Simulation summary

At the r2SCAN level, Ca2MgO3 (space group P-3m1, #164) shows an E_form of -3.07 eV atom⁻¹.

According to r2SCAN, Ti6Pb2O (space group P-3m1, #164) has an E_form of -0.77 eV atom⁻¹.

According to r²SCAN+rVV10, In3Te4 (space group P-3m1, #164) has an E_form of -0.35 eV atom⁻¹.

According to r²SCAN+rVV10, alpha-SnS has an E_form of -0.52 eV atom⁻¹. Measurements on it find a formation enthalpy of -100 kJ/mol, or -0.5182 eV/atom (298 K).